First-principles data

PET-OMat-S (machine-learned potential) run on ordered Sc₀.₅In₀.₅N (space group R3̄m, no. 166), under biaxial strain of -2.4% in the (0001) plane finished: total energy per atom referenced to zero strain = 18.23 meV/atom, direction-averaged in-plane stress σ_ip (positive for tension) = -10.27 GPa
MACE-MPA-0 (machine-learned potential) run on Li₂MnCoAs₂ (space group P4̄m2, no. 115), [100] axis strained uniaxially by -1.6% finished: total energy per atom referenced to zero strain = 1.107 meV/atom, uniaxial tensile stress (negative in compression) = -1.475 GPa
PET-OMat-S (machine-learned potential) run on TiMoN₂ (space group Pmm2, no. 25), under biaxial strain of +2% in the (100) plane finished: total energy per atom referenced to zero strain = 16.18 meV/atom, direction-averaged in-plane stress σ_ip (positive for tension) = 12.53 GPa
PBE+D3(BJ) run on In3GaP4 (space group P-43m), -3% uniaxial strain along [110] finished: total energy per atom referenced to zero strain = 7.021 meV/atom, uniaxial tensile stress (negative in compression) = -3.014 GPa
MACE-MPA-0 (machine-learned potential) run on rock-salt NiO, under biaxial strain of +1% in the (001) plane (remark: not the ground state) finished: total energy per atom referenced to zero strain = 2.284 meV/atom, direction-averaged in-plane stress σ_ip (positive for tension) = 3.763 GPa
rev-vdW-DF2 run on WMoSeTe₃ (space group P3m1, no. 156), under biaxial strain of -1% in the (0001) plane finished: total energy per atom referenced to zero strain = 2.654 meV/atom, direction-averaged in-plane stress σ_ip (positive for tension) = -1.726 GPa
PET-OMAD-S (machine-learned potential) run on Ti₃Nb₃Al₂C₄ (space group P3m1, no. 156), under biaxial strain of +1.5% in the (0001) plane, other dimensions fixed finished: total energy per atom referenced to zero strain = 6.905 meV/atom, direction-averaged in-plane stress σ_ip (positive for tension) = 5.603 GPa
r²SCAN run on Pb₂ZrSnO₆ (space group Pmm2, no. 25), [100] axis strained uniaxially by +1.5% finished: total energy per atom referenced to zero strain = 1.938 meV/atom, uniaxial tensile stress (negative in compression) = 3.078 GPa